Calculated properties

According to DFT-PBEsol, Rb2PdF6(1 1 1) (Fm-3m, No. 225) (14.8 Å thick film) has a surface formation energy of 0.10 J/m^2.
At the DFT-PBEsol level, CdS(11-20) (R3m, No. 160) (4.1 Å thick film) shows a surface formation energy of 0.36 J/m^2.
According to vdW-DF2, MoPt3Ni3(0001) (P63/m, No. 176) (8.6 Å thick film) (remark: doubtful: it includes the strain energy of another functional's geometry) has a surface formation energy of 1.10 J/m^2.
According to r2SCAN+SOC, TiRh5Ga4(1 1 0) (P4/mmm, No. 123) (8.3 Å thick film) (remark: doubtful: it includes the strain energy of another functional's geometry) has a surface formation energy of 1.58 J/m^2.